Computed values

Sn impurity in Ag at 400 °C and −1.5 GPa was studied in DFT-PBEsol (remark: positive pressure is hydrostatic tension), where its exchange barrier equals 0.511 eV and its relaxation volume per solute atom equals 4.71 Å^3.
Within DFT-PBEsol, Cd impurity in Cu at 415 °C and −0.8 GPa (remark: positive pressure is hydrostatic tension) is found to have an exchange barrier of 0.451 eV.
Bi impurity in Ir at 800 °C and −0.5 GPa was studied in VASP (PBE) (remark: positive pressure is hydrostatic tension), where its exchange barrier equals 0.454 eV, its relaxation volume per solute atom equals 8.74 Å^3, its jump attempt frequency equals 1.94 THz and its log base 10 of the solute diffusivity in square centimeters per second equals -15.35.
Within VASP (PBE), Mg impurity in Al at 205 °C and +0.4 GPa (remark: positive pressure is hydrostatic tension) is found to have an exchange barrier of 0.423 eV, a relaxation volume per solute atom of 5.06 Å^3, a jump attempt frequency of 5.24 THz and a log base 10 of the solute diffusivity in square centimeters per second of -13.98.
Within our DFT code (LDA), Pb impurity in Ag at 500 °C and −1.5 GPa (remark: positive pressure is hydrostatic tension) is found to have an exchange barrier of 0.391 eV, a jump attempt frequency of 1.74 THz, a Q (impurity diffusion) of 1.66 eV and a log base 10 of the solute diffusivity in square centimeters per second of -12.89.
Pb impurity in Rh at 750 °C and −1.5 GPa was studied in our DFT code (LDA) (remark: positive pressure is hydrostatic tension), where its exchange barrier equals 0.681 eV, its relaxation volume per solute atom equals 7.61 Å^3, its jump attempt frequency equals 2.32 THz and its log base 10 of the solute diffusivity in square centimeters per second equals -18.48.
Tl impurity in Cu at 340 °C and −0.5 GPa was studied in our DFT code (LDA) (remark: positive pressure is hydrostatic tension), where its exchange barrier equals 0.317 eV, its relaxation volume per solute atom equals 11.8 Å^3, its jump attempt frequency equals 2.20 THz and its log base 10 of the solute diffusivity in square centimeters per second equals -16.49.
Pb in Ir at 800 °C and +1.5 GPa was studied in VASP (PBE) (remark: positive pressure is hydrostatic tension), where its exchange barrier equals 0.356 eV, its jump attempt frequency equals 1.92 THz, its Q (impurity diffusion) equals 2.79 eV and its log base 10 of the solute diffusivity in square centimeters per second equals -15.86.
Sb in Ir at 800 °C was studied in DFT-PBEsol, where its exchange barrier equals 0.756 eV and its jump attempt frequency equals 2.22 THz.
Bi impurity in Ag at 320 °C and −1.5 GPa was studied in VASP (PBE) (remark: positive pressure is hydrostatic tension), where its exchange barrier equals 0.364 eV, its jump attempt frequency equals 1.73 THz, its Q (impurity diffusion) equals 1.31 eV and its log base 10 of the solute diffusivity in square centimeters per second equals -13.20.